## Al₇AsP₆ (space group R3m), neutral missing P atom (site 5 of 6), 56-atom cell, μ_i = μ_i(pure element)
HSE06 results
remark: doubtful: it includes the strain energy of another functional's geometry
formation energy: 4.46 eV

## Sc4S3 (space group Cmmm), neutral Sc vacancy (4-fold site), 28-atom cell, Sc-rich
r2SCAN results
formation energy: 1.72 eV

## V₄Mo₅ intermetallic (space group C2/m), neutral missing Mo atom (site 2 of 3), V-rich limit, 36-atom supercell
HSE06 results
remark: doubtful: it includes the strain energy of another functional's geometry
formation energy: 3.95 eV

## TaW₂Mo intermetallic (space group Imm2), neutral missing Mo atom, 36-atom cell, μ_i = μ_i(pure element)
PBEsol results
formation energy: 4.34 eV

## ScCo₄Au intermetallic (space group F4̄3m), neutral Au antisite on the Co site, 24-atom cell, μ_i = μ_i(pure element)
r2SCAN results
formation energy: 0.20 eV

## BaAu₂AlSn intermetallic (space group P4/nmm), neutral missing Sn atom, 30-atom cell, μ_i = μ_i(pure element)
PBEsol results
remark: doubtful: it relaxed to a cell whose proportions differ from the given one's by over 8%
formation energy: 1.07 eV

## calcium nickel silver carbide Ca₂NiAgC (space group P4/mmm), neutral missing Ca atom, 30-atom cell, μ_i = μ_i(pure element)
HSE06 results
remark: doubtful: it includes the strain energy of another functional's geometry
formation energy: 2.53 eV

## Pb₂S₂SnTe (space group P3m1), neutral S self-interstitial, 36-atom cell, μ_i = μ_i(pure element)
r2SCAN results
remark: doubtful: the cell's symmetry or starting geometry may have kept it from a lower structure
formation energy: 0.39 eV

## Ba₂Au₃Cu intermetallic (space group Fmmm), neutral interstitial H atom, 36-atom cell, μ_i = μ_i(pure element)
MACE-MPA-0 (machine-learned potential) results
formation energy: -0.13 eV

## Ta2Nb3C4 (space group C2/m), neutral Nb-on-Ta antisite, 27-atom cell, from the pure elements
PET-OMat-S (machine-learned potential) results
formation energy: 0.12 eV

## palladium tin selenide Pd₂SnSe₃ (space group P3̄), neutral interstitial He atom, 36-atom cell, μ_i = μ_i(pure element)
r2SCAN results
formation energy: 0.83 eV

## CNNb₂ (space group P6̄m2), neutral missing Nb atom (next to 6 N), 32-atom cell, μ_i = μ_i(pure element)
vdW-DF-C09 results
remark: doubtful: it includes the strain energy of another functional's geometry
formation energy: 3.84 eV